DFT results

HSE06 on r2SCAN geometries gives an O atom (bonded to 1 In, 1 Ga and 1 Zn at 1.86 to 2.03 Å) in amorphous InGaZnO_x (In/Ga/Zn molar ratio 1/3/2) (quenched, defect-free, sample ID 1) (remark: such values missed their lab check; a learned potential made the glass) a ¹⁷O QCC (C_Q) of 6.13 MHz. ωB97M(2)//PBE0-D3(BJ) predicts that the gas-phase reaction AlH2(NiPr2) → AlH + HNiPr2 (remark: not checked against measurements) has an enthalpy of reaction at 298 K of 199.6 kJ mol⁻¹. rev-vdW-DF2 predicts that Al(CH₃CH(CH₂)CH₃)Br bound to the mixed Al–Sc termination of Al₃Sc(111) has a Bader charge on the adsorbate (net) of -0.40 e, an adsorption-induced work function shift Δφ for a surface area of 1.16 nm² per adsorbate of -0.22 eV and an upper end of the adsorbate's harmonic vibrational spectrum of 3008 cm⁻¹. LC-ωPBE-D3(BJ)/SMD//B3LYP-D4 gives the aqueous cleavage of the B-O bond of B(OH)2-OPO(OH)2 (a cluster model of borophosphosilicate glass) by HF2⁻ (plus 3 explicit H2O, etchant conc. 1 M, proceeding associatively) (remark: this method missed its lab check; the change with temperature is unreliable) a log10 k (Eyring, per bond, k in s⁻¹, 80 °C, 1 M etchant) of 7.5. r2SCAN+rVV10 predicts that the reaction Zr(NMe2)4 → Zr(NMe2)3* + NMe2* (Zr(NMe2)4 = tetrakis(dimethylamido)zirconium) at a full inhibitor layer of butanethiol (bound by BuSH → C4H9S* + ½ H2; 6.1 per nm²), less one molecule per cell, on bare Cu(111) (1.48 nm² cell) (remark: a surface atom is drawn up, over an unknown barrier; an unconfirmed saddle) has a Bader atomic charge of the Cu atom taking part in the reaction, at the transition state of 0.54 e, a Bader atomic charge of the Zr atom taking part in the reaction, at the transition state of 2.22 e and a Bader atomic charge of the N atom taking part in the reaction, at the transition state of -1.15 e. DD-RSH-CAM predicts that Nb on Ga's site in ZnInGaO4 (R3m) has a 0–0 transition energy for hole capture starting from charge state +1 of 4.13 eV, a Franck–Condon relaxation energy on hole trapping by the +1 charge state of 1.16 eV, a mean energy of the phonons coupled to hole capture by a centre of charge +1 of 82 meV, a S (Huang–Rhys, lower bound) for h⁺ capture at q = +1 of 14.1, a classical hole capture barrier from the configuration coordinate diagram (initial charge +1) of 1.90 eV and a photoluminescence peak energy for radiative recombination of a valence-band hole with the defect in charge state +1 of 2.97 eV. HSE06 + one-dimensional multiphonon theory gives Irᵢ in monoclinic HfO₂ (total magnetization (μB): 1 for q = 0, 0 for q = -1, metastable minimum for q = -1) (remark: one charge is never the lowest (negative U); from an extrapolated curve; near or past the s-wave limit, so it only shows fast capture; such values missed their lab check badly, and real capture can be far faster) a direct MPE electron capture cross section at 300 K (initial charge 0) of 4.9e-14 cm², a direct MPE electron capture cross section at 150 K (initial charge 0) of 5.6e-14 cm², a direct MPE electron capture cross section at 450 K (initial charge 0) of 4.4e-14 cm², a direct multiphonon electron capture coefficient at 300 K for the defect in charge state 0 of 4.6e-07 cm³/s and an Ea of the electron capture cross section around 300 K, defect initially in charge state 0 of -0.01 eV. PBE0-D3(BJ) gives the gas-phase reaction La(OiPr)3 + NH3 → La(NH2)(OiPr)2 + iPrOH (remark: not checked against measurements) an enthalpy of reaction at 298 K of 88.7 kJ mol⁻¹ and an entropy change of the reaction at 298 K and 1 bar of 39 J/(mol K).